First-principles data

r2SCAN+rVV10 run on wurtzite-structure (B4) CoO(0001) with 5.7 bridging OH per nm², standing in for the native oxide of cobalt, H2 adsorbed on a full inhibitor layer of bis(dimethylamino)dimethylsilane (bound by SiMe2(NMe2)2 + H* → SiC4H12N* + C2H7N; 2.8 per nm²), 1.40 nm² surface unit cell finished: change in the cell's dipole moment on adsorption (positive if its positive end points outward) = 0.00 e Å, zero-point correction to the adsorption energy = 0.03 eV, harmonic entropy of adsorption (250 °C, 1 bar) = -50 J/(mol K)
transition-state theory on optB88-vdW//r2SCAN+rVV10 run on bare W(110), reaction Hf(NMe2)4 → C8H23HfN4* + H* (by C-H scission; Hf(NMe2)4 = tetrakis(dimethylamido)hafnium) at a full inhibitor layer of butanethiol (bound by BuSH → C4H9S* + ½ H2; 6.1 per nm²), less one molecule per cell,, 1.48 nm² cell, gas at 10 Pa (remark: not checked against measurements; a higher saddle may lie on the way; a product has no bond to the surface, and might desorb; an unconfirmed saddle; the reference layer relaxed to a lower form; with estimated vibrations) finished: log10 of the reverse rate constant in s⁻¹ (250 °C) = -4.7
r2SCAN+rVV10 run on clean (111) facet of Cu, reaction Hf(NMe2)4 → C8H23HfN4* + H* (by C-H scission; Hf(NMe2)4 = tetrakis(dimethylamido)hafnium) at a full inhibitor layer of butyltrihydroxysilane (bound by Si(nBu)(OH)3 → SiC4H11O3* + ½ H2; 5.4 per nm²), less one molecule per cell,, 1.48 nm² surface unit cell (remark: not checked against measurements; from a constrained structure, not a true saddle; the inhibitors move aside, over an unknown barrier; the reference layer relaxed to a lower form) finished: transition-state energy (relative to the separated reactants) = 3.01 eV, activation barrier (from the adsorbed state) = 3.65 eV
r2SCAN+rVV10 run on uncovered cubic TaN(100) in a distorted form, inhibitor layer of (dimethylamino)trimethylsilane (bound by SiMe3(NMe2) → SiC5H14N* + ½ H2), 1.54 nm² surface unit cell (remark: this method missed its lab check on layers' densities and losses; its electronic state is in doubt) finished: saturation coverage (until sites run out or further molecules gain over 0.7 eV less than the first) = 1.9 molecules per nm²
optB88-vdW//r2SCAN+rVV10 run on amorphous Al2O3 with 7.2×10¹⁴ OH/cm², reaction O-H* + MoO2(acac)2 → O-MoO2(acac)* + Hacac (MoO2(acac)2 = bis(acetylacetonato)dioxomolybdenum) at a full inhibitor layer of (dimethylamino)trimethylsilane (bound by SiMe3(NMe2) + H* → SiC3H9* + C2H7N; 2.7 per nm²), less one molecule per cell,, 1.11 nm² surface unit cell (remark: not checked against measurements; crowded by its periodic images; one patch of a glass that a learned potential made; the slab has a lower form) finished: activation barrier (from the adsorbed state) = 0.93 eV
transition-state theory on optB88-vdW//r2SCAN+rVV10 run on amorphous HfO2 with 6.7×10¹⁴ OH/cm², reaction O-H* + Hf(NO3)4 → O-Hf(NO3)3* + HNO3 at a full inhibitor layer of acetylacetone (enol) (bound by Hacac + OH* → C5H7O2* + H2O; 3.3 per nm²), surface cell area 1.19 nm², p = 10 Pa (remark: not checked against measurements; one patch of a glass that a learned potential made; the inhibitors move aside, over an unknown barrier; with estimated vibrations) finished: Arrhenius activation energy of desorption of the gaseous product (250 °C) = 0.79 eV, log10 of the rate constant of desorption of the gaseous product in s⁻¹ (250 °C) = 9.9
r2SCAN+rVV10 run on W native oxide, modeled as a-WO3 with 4.1 OH/nm², reaction C6H11O* + H2O → C6H12O + OH* at a full inhibitor layer of 3-hexyne (bound by hexyne + H* → C6H11*; 2.7 per nm²), 1.46 nm² surface unit cell (remark: one patch of a glass that a learned potential made) finished: Bader charge of the reacting W atom at the transition state = 3.14 e, Bader charge of the reacting H atom at the transition state = 0.65 e
r2SCAN+rVV10 run on bare TiN(100), reaction C4H7O* + H2O → butanal + OH* at a full inhibitor layer of butanal (bound by butanal → C4H7O* + ½ H2; 5.6 per nm²), 1.78 nm² cell (remark: this method missed its lab check on layers' densities and losses; includes a rearrangement of the surface) finished: activation barrier (from the adsorbed state) = 0.73 eV
transition-state theory on HSE06-D3(BJ)//r2SCAN+rVV10 run on (0001)-oriented 4H-SiC whose topmost Si atoms each carry one OH, reaction O-H* + Hf(MeCp)2Me(OMe) → O-Hf(MeCp)2(OMe)* + CH4 (Hf(MeCp)2Me(OMe) = methoxo(methyl)bis(methylcyclopentadienyl)hafnium), surface cell area 0.98 nm², p = 10 Pa (remark: not checked against measurements; on the hexagonally stacked one of this polytype's two terraces) finished: Arrhenius activation energy of desorption of the gaseous product (250 °C) = 0.09 eV, log10 of the rate constant of desorption of the gaseous product in s⁻¹ (250 °C) = 12.5
transition-state theory on rev-vdW-DF2//r2SCAN+rVV10 run on clean (0001) facet of Co, trimethoxy(propyl)silane adsorbed, surface cell area 1.47 nm², p = 10 Pa (remark: this method missed its lab check on desorption) finished: log10 of the equilibrium fractional coverage by the intact molecule, ignoring reactions (250 °C) = -5.2
transition-state theory on rev-vdW-DF2//r2SCAN+rVV10 run on clean (0001) facet of Ru, (tert-butylimido)tris(dimethylamido)tantalum adsorbed on a full inhibitor layer of butanethiol (bound by BuSH → C4H9S* + ½ H2; 5.7 per nm²), surface cell area 1.57 nm², p = 10 Pa (remark: not checked against measurements; with estimated vibrations) finished: log10 of the equilibrium fractional coverage by the intact molecule, ignoring reactions (250 °C) = -10.6
HSE06-D3(BJ)//r2SCAN+rVV10 run on amorphous SiO2 with 4.1×10¹⁴ OH/cm², reaction [C2H3O2]* + Mo(MeCp)(CO)2(NO) → [C2H3O2]Mo(MeCp)(CO)(NO)* + CO (Mo(MeCp)(CO)2(NO) = dicarbonyl(methylcyclopentadienyl)(nitrosyl)molybdenum) at a full inhibitor layer of acetic acid (bound by AcOH + OH* → C2H3O2* + H2O; 3.4 per nm²), 1.45 nm² surface unit cell (remark: not checked against measurements; one patch of a glass that a learned potential made; the slab has a lower form) finished: reaction energy (from the separated reactants to the adsorbed products) = 0.61 eV, reaction energy (from the separated reactants to the separated products) = 0.83 eV